SbI3Br2Cl6 [P-1, triclinic], at 6 GPa / HSE06+D3(BJ) (remark: without LO-TO splitting) / highest zone-center phonon frequency: 406 cm-1
Cd2Zn3Te5 [I-4m2, tetragonal], +3.6% shear strain between [100] and [001] / r2SCAN (remark: without LO-TO splitting) / highest zone-center phonon frequency: 189 cm-1
MgZnSn2As4 [I-4, tetragonal] / PBEsol+D3(BJ) (remark: without LO-TO splitting) / highest zone-center phonon frequency: 332 cm-1
SrPd2Al3 [P6/mmm, hexagonal] / PET-MAD-S 1.6 (machine-learned potential) (remark: without LO-TO splitting) / highest zone-center phonon frequency: 356 cm-1
Ti2WCu [Fm-3m] / HSE06 (remark: without LO-TO splitting) / highest zone-center phonon frequency: 270 cm-1
Ag2ZnSnS4 (silver zinc tin sulfide) [I-42m, tetragonal], +1.5% biaxial strain in the (001) plane, other dimensions held / CAM-B3LYP (remark: without LO-TO splitting) / highest zone-center phonon frequency: 338 cm-1
BaY2O4 [Cmcm] / MACE-MPA-0 (machine-learned potential) (remark: without LO-TO splitting) / highest zone-center phonon frequency: 565 cm-1
LuInTa2O8 [Cm, monoclinic] / r2SCAN (remark: without LO-TO splitting) / highest zone-center phonon frequency: 894 cm-1
GaAl3N3P [Cm, monoclinic], -1.5% biaxial strain in the (010) plane / r2SCAN (remark: without LO-TO splitting) / highest zone-center phonon frequency: 679 cm-1
RuGa2 [Fddd, orthorhombic] / HSE06 (remark: without LO-TO splitting) / highest zone-center phonon frequency: 296 cm-1
Cd5STe4 [Imm2, orthorhombic] / r2SCAN (remark: without LO-TO splitting) / highest zone-center phonon frequency: 258 cm-1
CoAg3C6P6 [P-31m, trigonal] / PBEsol (remark: without LO-TO splitting) / highest zone-center phonon frequency: 1302 cm-1
Hg2Zn3SSe4 [R3m, rhombohedral], +2.4% biaxial strain in the (11-20) plane / r2SCAN (remark: without LO-TO splitting) / highest zone-center phonon frequency: 296 cm-1
LaNiAuGa [R3m, rhombohedral] / PBEsol (remark: without LO-TO splitting) / highest zone-center phonon frequency: 210 cm-1
HfWCS [P-6m2, hexagonal] / PET-MAD-S 1.6 (machine-learned potential) (remark: without LO-TO splitting) / highest zone-center phonon frequency: 632 cm-1
α-VIr [Cmmm], -1.5% uniaxial strain along [100], other dimensions held / SG4 (remark: without LO-TO splitting) / highest zone-center phonon frequency: 358 cm-1